Compound  Symmetry  Theory  Result
Cs$_2$HfF$_4$I$_2$  I4/mmm  PBEsol  formation energy -2.82 eV/atom
FeNi5Au2N2  I4/mmm  PET-OMat-S (machine-learned potential)  bulk modulus 189 GPa
U3RuRh2Sn3  P-6  BEEF-vdW  density of states within about 0.2 eV of the Fermi level 1.440 states/eV per atom; spin polarisation near the Fermi level 70.53 %; largest spin moment on one atom 2.155 μB
TiNb$_3$C$_2$P$_2$  P3m1  MACE-MPA-0 (machine-learned potential)  lowest optical phonon at the zone centre (negative if imaginary) 108.9 cm⁻¹
MoCr$_2$InB$_4$  Pmmm  r²SCAN  density of states within about 0.2 eV of the Fermi level 0.490 states/eV per atom
CsRb$_2$ReO$_4$  P$\bar{4}$2c  HSE06  calculated band gap 3.34 eV
Cs2RbTaS2Se2  No. 37  r²SCAN  hole mass (harmonic mean over directions) 1.910 m_e; energy relative to the Fmm2 order -8.855 meV/atom
AcOH  R-3m  r²SCAN  bulk modulus 79 GPa